[DFT (LDA)] Sn₂TiTe₆ (tin titanium telluride) (space group C2/m) (remark: doubtful: it includes the strain energy of another functional's geometry): formation energy = -0.23 eV per atom
[DFT (LDA)] CSi₅ (space group Cmc2₁): formation energy = 0.28 eV per atom
[DFT (r2SCAN)] Mg-V-Fe compound MgVFe₄ (space group F4̄3m) (remark: doubtful): formation energy = 0.03 eV per atom
[MACE-MPA-0 (machine-learned potential)] Mg3HgO4 (space group R-3m): formation energy = -2.14 eV per atom
[TPSS] Hf2SnSb3 (space group P-4m2) (remark: doubtful: it includes the strain energy of another functional's geometry): formation energy = -0.41 eV per atom
[hybrid DFT (HSE06)] Ag₅Ba₂SSe₅Y (space group Cm) (remark: doubtful: it includes the strain energy of another functional's geometry): formation energy = -1.19 eV per atom
[DFT (PBEsol)] BrCaInO₂ (space group C2/m): formation energy = -2.10 eV per atom
[DFT (PBEsol)] Ta-W-Nb compound Ta₂W₂Nb (space group I4mm): formation energy = -0.08 eV per atom
[MS1] ordered In₀.₅Ga₀.₅S (space group I4/mcm): formation energy = -0.58 eV per atom
[mBEEF] Br₅MoORb₂ (space group I4mm): formation energy = -1.58 eV per atom
[DFT (LDA)] Cd₄SSe₂Te (space group Pmm2) (remark: doubtful: it includes the strain energy of another functional's geometry): formation energy = -0.50 eV per atom
[PET-OMAD-S (machine-learned potential)] CdSb₂ (cadmium antimonide) (space group Pna2₁): formation energy = 0.05 eV per atom
[hybrid DFT (HSE06)] Ti2Mg (space group I4/mmm): formation energy = 0.02 eV per atom
[PET-OMAD-S (machine-learned potential)] AuIn₂Ag₂Sb (gold indium silver antimonide) (space group R3̄m): formation energy = -0.02 eV per atom
[DFT (r2SCAN)] Cs4K3RbTe4 (space group P-43m): formation energy = -1.20 eV per atom
[PBEsol+D3(BJ)] AuIO₂Sr₂ (space group R3̄m) (remark: doubtful: it includes the strain energy of another functional's geometry): formation energy = -2.05 eV per atom
[DFT (LDA)] Mg₅TaO₆ (magnesium tantalum oxide) (space group C2/m) (remark: doubtful: a missing or small moment may come from starting with too little spin, or none): formation energy = -2.72 eV per atom
[BEEF-vdW] copper(II) phosphide (space group P4̄m2): formation energy = 0.11 eV per atom
[MACE-MPA-0 (machine-learned potential)] Ba-Ga compound BaGa₄ (space group I4/mmm): formation energy = -0.46 eV per atom
[DFT (LDA)] La-Y-Pd-Zn compound LaYPdZn (space group F4̄3m): formation energy = -0.50 eV per atom
[hybrid DFT (HSE06)] CaGeIr₂Si (space group I4mm): formation energy = -0.93 eV per atom
[DFT (PBEsol)] Li₂Ba₂ZrSe₅ (lithium barium zirconium selenide) (space group C2/m): formation energy = -1.63 eV per atom
[DFT (r2SCAN)] Mg4IrRhSn2 (space group P-6m2): formation energy = -0.46 eV per atom
[DFT (PBEsol)] PbAg₂S₂ (lead silver sulfide) (space group P3̄m1): formation energy = -0.22 eV per atom
[r2SCAN+D3(BJ)] AsCsH₂ (space group C2): formation energy = -0.34 eV per atom
[rMS-RPBEl] Sc₂ZrN₃ (scandium zirconium nitride) (space group P3̄m1): formation energy = -1.79 eV per atom
[DFT (PBEsol)] Cs₄Na₃LiSe₄ (cesium sodium lithium selenide) (space group I4̄2m): formation energy = -1.13 eV per atom
[BEEF-vdW] Ti-V-Cu compound Ti₂VCu (space group P4₂/mmc): formation energy = 0.01 eV per atom
[AM05] Mo-Rh-Al compound Mo₂RhAl₉ (space group P312): formation energy = -0.29 eV per atom
[MS-PBEl] B3AlN2As2 (space group Cm): formation energy = -0.18 eV per atom
[DFT (PBEsol)] Hf₂MoN₃ (hafnium molybdenum nitride) (space group Immm): formation energy = -1.38 eV per atom
[r2SCAN+SOC] BaISbSr (space group R3m): formation energy = -1.68 eV per atom